Computed values

We ran B3LYP-D4/C-PCM with no outer waters on SbF2(OH)2⁻ (aq) (seesaw geometry, singlet state) and found that its length of the O–H bond to the most positive H atom is 0.972 Å, its E_ZPE is 74.2 kJ/mol and its number of atoms directly bonded to the antimony atom is 4. We ran B3LYP-D4/C-PCM with no outer waters on [TaOF4(OH)]2- in aqueous media (oct., spin mult. 1) and found that its length of the O–H bond to the most positive H atom is 0.969 Å, its E_ZPE is 59.2 kJ/mol and its number of atoms directly bonded to the tantalum atom is 6. We ran B3LYP-D4/C-PCM with no outer waters on Si(C6H4NO2)(OH)4⁻ (aq) (octahedral, singlet, ligand bound by 1 carboxyl O and 1 ring N; ligand, in any protonation state: picolinate) and found that its length of the O–H bond to the most positive H atom is 0.966 Å, its E_ZPE is 396.0 kJ/mol and its number of atoms directly bonded to the silicon atom is 6. When aqueous [Si(C4H3O6)(OH)3]²⁻ (trigonal bipyramidal, singlet, ligand bound by 1 alcohol O and 1 carboxyl O, protonated at alcohol O; ligand, in any protonation state: L-tartrate) is calculated with B3LYP-D4/C-PCM with no outer waters, the length of the O–H bond to the most positive H atom is 0.968 Å, the E_ZPE is 326.8 kJ/mol and the number of atoms directly bonded to the silicon atom is 5. When [TaO(C2HO4)(C2O4)(H2O)2] in water (pentagonal bipyramidal, singlet, ligand bound by 4 carboxyl O, protonated at carboxyl O; ligand, in any protonation state: oxalate) is calculated with B3LYP-D4/C-PCM with no outer waters, the length of the O–H bond to the most positive H atom is 0.981 Å, the E_ZPE is 309.7 kJ/mol and the number of atoms directly bonded to the tantalum atom is 7. When aqueous [Hf(C2O4)(OH)4]²⁻ (distorted octahedral, singlet, ligand bound by 2 carboxyl O; ligand, in any protonation state: oxalate) is calculated with B3LYP-D4/C-PCM with no outer waters, the length of the O–H bond to the most positive H atom is 0.966 Å, the E_ZPE is 192.6 kJ/mol and the number of atoms directly bonded to the hafnium atom is 6. When aqueous [BF(OH)3]⁻ (tetrahedral, singlet) is calculated with B3LYP-D4/C-PCM with no outer waters, the length of the O–H bond to the most positive H atom is 0.967 Å, the E_ZPE is 125.7 kJ/mol and the number of atoms directly bonded to the boron atom is 4. We ran B3LYP-D4/C-PCM with no outer waters on Mo(OH)5(H2O)⁻ (aq) (distorted octahedral, triplet) and found that its length of the O–H bond to the most positive H atom is 0.971 Å, its E_ZPE is 231.7 kJ/mol and its number of atoms directly bonded to the molybdenum atom is 6. When [Ga(HO2)3(H2O)2] in water (trigonal bipyramidal, singlet, ligand bound by 3 O, protonated at O ×3; ligand, in any protonation state: peroxide) is calculated with B3LYP-D4/C-PCM with no outer waters, the length of the O–H bond to the most positive H atom is 0.972 Å, the E_ZPE is 267.3 kJ/mol and the number of atoms directly bonded to the gallium atom is 5. When aqueous [Ti(C6H5O)(OH)3(H2O)] (distorted trigonal bipyramidal, singlet, ligand bound by 1 phenolic O; ligand, in any protonation state: phenolate) is calculated with B3LYP-D4/C-PCM with no outer waters, the length of the O–H bond to the most positive H atom is 0.971 Å, the E_ZPE is 411.4 kJ/mol and the number of atoms directly bonded to the titanium atom is 5. When [Ni(C6H5O7)(OH)(H2O)2]2- in aqueous media (octahedral, triplet, ligand bound by 1 alcohol OH and 2 carboxyl O, protonated at coordinated alcohol O; ligand, in any protonation state: citrate) is calculated with B3LYP-D4/C-PCM with no outer waters, the length of the O–H bond to the most positive H atom is 0.971 Å, the E_ZPE is 468.2 kJ/mol and the number of atoms directly bonded to the nickel atom is 6. We ran B3LYP-D4/C-PCM with no outer waters on Ni(C4H3O6)(H2O)3⁻ (aq) (octahedral, triplet, ligand bound by 1 alcohol O and 2 carboxyl O, protonated at alcohol O; ligand, in any protonation state: L-tartrate) and found that its length of the O–H bond to the most positive H atom is 0.971 Å, its E_ZPE is 403.0 kJ/mol and its number of atoms directly bonded to the nickel atom is 6. We ran B3LYP-D4/C-PCM with no outer waters on [CrCl2(H2O)4]+ in water (octahedral, S = 3/2) and found that its length of the O–H bond to the most positive H atom is 0.974 Å, its E_ZPE is 270.8 kJ/mol and its number of atoms directly bonded to the chromium atom is 6. When [Ba(OH)(H2O)7]+ in water (distorted dodecahedral, singlet) is calculated with B3LYP-D4/C-PCM with no outer waters, the length of the O–H bond to the most positive H atom is 0.970 Å, the E_ZPE is 449.1 kJ/mol and the number of atoms directly bonded to the barium atom is 8. When PdCl2(OH)(H2O)⁻ (aq) (SP-4 geometry, singlet spin state) is calculated with B3LYP-D4/C-PCM with no outer waters, the length of the O–H bond to the most positive H atom is 0.973 Å, the E_ZPE is 105.7 kJ/mol and the number of atoms directly bonded to the palladium atom is 4. We ran B3LYP-D4/C-PCM with no outer waters on [RuF3(OH)2(H2O)]2- in aqueous media (six-coordinate octahedral, total spin 1/2) and found that its length of the O–H bond to the most positive H atom is 0.972 Å, its E_ZPE is 146.9 kJ/mol and its number of atoms directly bonded to the ruthenium atom is 6. When aqueous [WO2(C3H3O4)2(H2O)] (distorted octahedral, singlet, ligand bound by 3 carboxyl O, protonated at carboxyl O ×2; ligand, in any protonation state: malonate) is calculated with B3LYP-D4/C-PCM with no outer waters, the length of the O–H bond to the most positive H atom is 0.972 Å, the E_ZPE is 435.8 kJ/mol and the number of atoms directly bonded to the tungsten atom is 6. We ran B3LYP-D4/C-PCM with no outer waters on aqueous [Hf(OH)5(H2O)]⁻ (octahedral, singlet) and found that its length of the O–H bond to the most positive H atom is 0.971 Å, its E_ZPE is 217.6 kJ/mol and its number of atoms directly bonded to the hafnium atom is 6. We ran B3LYP-D4/C-PCM with no outer waters on aqueous-phase [Pb(C3H4N2)(H2O)3]2+ (distorted seesaw, singlet, ligand bound by 1 ring N, protonated at ring N; ligand, in any protonation state: imidazole) and found that its length of the O–H bond to the most positive H atom is 0.972 Å, its E_ZPE is 377.6 kJ/mol and its number of atoms directly bonded to the lead atom is 4. We ran B3LYP-D4/C-PCM with no outer waters on the [Ru(HO2)(H2O)5]³⁺ complex in water (octahedral, triplet, ligand bound by 1 O, protonated at O; ligand, in any protonation state: peroxide) (remark: a structure keeps a stray imaginary mode; a ligand is largely a radical, so the oxidation state is only formal) and found that its length of the O–H bond to the most positive H atom is 0.984 Å, its E_ZPE is 387.4 kJ/mol and its number of atoms directly bonded to the ruthenium atom is 6. We ran B3LYP-D4/C-PCM with no outer waters on [Cu(OH)3(H2O)] in water (SP-4 geometry, singlet spin state) and found that its length of the O–H bond to the most positive H atom is 0.974 Å, its E_ZPE is 172.2 kJ/mol and its number of atoms directly bonded to the copper atom is 4. We ran B3LYP-D4/C-PCM with no outer waters on aqueous-phase [Ru(C2H4N4)(OH)(H2O)4]2+ (octahedral, doublet, ligand bound by 1 ring N, protonated at ring N; ligand, in any protonation state: 3-amino-1,2,4-triazole) and found that its length of the O–H bond to the most positive H atom is 0.973 Å, its E_ZPE is 510.5 kJ/mol and its number of atoms directly bonded to the ruthenium atom is 6. We ran B3LYP-D4/C-PCM with no outer waters on aqueous [In(C3H4N2)(H2O)5]³⁺ (octahedral, singlet, ligand bound by 1 ring N, protonated at ring N; ligand, in any protonation state: imidazole) and found that its length of the O–H bond to the most positive H atom is 0.974 Å, its E_ZPE is 517.3 kJ/mol and its number of atoms directly bonded to the indium atom is 6. We ran B3LYP-D4/C-PCM with no outer waters on [MoCl2(OH)(H2O)3] in water (octahedral, S = 3/2) and found that its length of the O–H bond to the most positive H atom is 0.973 Å, its E_ZPE is 233.0 kJ/mol and its number of atoms directly bonded to the molybdenum atom is 6.